crystal & system & method & remark & result \\
\hline
adlayer of atomic Ir on Ir(211) & lateral cell area: 1.09 nm² & optB88-vdW//rev-vdW-DF2 & not checked against measurements; lies above a mixture of thinner and denser layers in rev-vdW-DF2 & average formation energy per adsorbate at a coverage of 3.7 nm⁻², relative to bulk Ir 0.16 eV; average formation energy per adsorbate at a coverage of 9.1 nm⁻², relative to bulk Ir 0.09 eV; average formation energy per adsorbate at a coverage of 12.8 nm⁻², relative to bulk Ir 0.08 eV; average formation energy per adsorbate at a coverage of 14.6 nm⁻², relative to bulk Ir 0.06 eV \\
scandium-doped HfO2, monoclinic P21/c polymorph, 6.25% cation-site substitution, 1.56% of O sites vacant as compensation & in-plane lattice fixed to the polar phase's (111) plane at -1% biaxial strain, most stable orientation of this phase, one Hf30Sc2O63 special quasirandom structure & r2SCAN meta-GGA & not checked against measurements; the monoclinic phase is strongly distorted & tr(ε^S)/3 (static, relative) 21.8; static out-of-plane κ at fixed strain, long axis ≈55° and twofold axis ≈55° from the film normal, normal within its acute angle 20.6; average ion-clamped dielectric constant ε∞ 4.51; smallest eigenvalue of the static εr tensor at zero strain change 15.1; intermediate principal clamped static permittivity ε^S 21.1; ε_max^S (static, largest principal value) 29.3 \\
MoOF4_ads + SiH3_ads → MoOF3_ads + SiH3F_ads over Mo(110) & - & harmonic transition-state theory on r2SCAN+rVV10//rev-vdW-DF2 & the same calculation in rev-vdW-DF2 missed its lab check on barriers & log10 of the forward reaction rate per site in s⁻¹ at unit coverages and 200 °C 8.1; log10 of the forward reaction rate per site in s⁻¹ at unit coverages and 300 °C 8.9; log10 of the forward reaction rate per site in s⁻¹ at unit coverages and 400 °C 9.5; common logarithm of the rate constant of the back reaction in s⁻¹ per site, at 300 °C and unit coverages 2.5 \\
isolated neutral H–Sr atom pair & lowest state found, impact parameter b = 0, vs. Ecm & scalar-relativistic LDA & not checked against measurements & distance of closest approach at 1000 eV 0.1772 Å; distance of closest approach at 3000 eV 0.0933 Å \\
the gas-phase reaction CuCp(SMe2) → CuCp + Me2S & - & a collision-limit estimate on PBE0-D3(BJ) & not checked against measurements & log10 k∞ (s⁻¹), upper bound, 200 °C -0.7; log10 k∞ (s⁻¹), upper bound, 300 °C 2.4; log10 k∞ (s⁻¹), upper bound, 400 °C 4.7 \\
bare W(110) & TaCl5 adsorbed on a full inhibitor layer of aniline (bound by aniline → C6H6N* + ½ H2; 2.0 per nm²), less one molecule per cell,, 1.48 nm² cell & optB88-vdW//r2SCAN+rVV10 & not checked against measurements & adsorption energy for molecular (undissociated) adsorption, negative if favorable -4.33 eV \\
La+Ta co-substituted HfO2 with the tetragonal P42/nmc structure (cation-site fractions: 6.25% La, 6.25% Ta) & zero stress, one Hf28La2Ta2O64 special quasirandom structure (SQS) & DFT (PBEsol) & not checked against measurements; the tetragonal cell is distorted, and is tetragonal only on average & average ion-clamped dielectric constant ε∞ 5.19 \\
F-terminated Si(111) (one F per surface Si atom) & etch step (*Si)SiF3 + HCl(g) → *SiH + SiClF3(g) (HCl breaking the last Si-Si back bond; once the site has reacted with 2 F2), 1.15 nm² slab model & r2SCAN+rVV10 & an adsorbed atom starts beneath the surface; its k-points omit Γ, so the gap may be too wide & HOMO level of the slab before the etch step (E_vac = 0) -7.06 eV; lowest unoccupied level of the slab relative to the vacuum level before reaction -5.55 eV \\
HfO2 in the polar orthorhombic Pca2_1 phase & coherent (nucleation-free) switching with polar-spacer role reversal, (101) film, 0% biaxial strain & r2SCAN+rVV10 & - & transition-state cell volume normalised by the number of cation sites 34.95 Å³; calculated bandgap energy (at the transition state) 5.35 eV \\
the reaction ZnF* → Zn* + F* on Rh(111) & - & rev-vdW-DF2 & - & r(Zn···F) of the scissile bond in the transition structure 3.64 Å; absolute value of the transition-state imaginary frequency, frozen slab 71 cm⁻¹; net QTAIM charge on the adsorbate in the transition state -0.25 e; zero-point energy correction to the forward activation energy -0.01 eV \\
amorphous SiO2 surface bearing 4.1 OH groups per nm² & tetrakis(dimethylamido)hafnium adsorbed on a full inhibitor layer of dichlorodimethylsilane (bound by SiMe2Cl2 + H* → SiC2H6Cl* + HCl; 2.8 per nm²), less one molecule per cell,, slab cell with a surface area of 1.45 nm² & transition-state theory on ωB97M-V//r2SCAN+rVV10 & not checked against measurements; one patch of a glass that a learned potential made; the slab has a lower form; with estimated vibrations & Arrhenius Ea for molecular desorption at 250 °C 0.79 eV; decadic logarithm of the molecular desorption rate constant in s⁻¹ at 150 °C 9.6; decadic logarithm of the molecular desorption rate constant in s⁻¹ at 250 °C 11.5; decadic logarithm of the molecular desorption rate constant in s⁻¹ at 350 °C 12.7 \\
CH2C(CH2)NH2(ads) → CH2C(CH2)NH(ads) + H(ads) on Al-terminated θ-phase CuAl2(001) & - & rev-vdW-DF2 & - & r(N···H) of the scissile bond in the transition structure 1.43 Å; absolute value of the transition-state imaginary frequency, frozen slab 1523 cm⁻¹; net QTAIM charge on the adsorbate in the transition state -1.60 e; zero-point energy correction to the forward activation energy -0.21 eV \\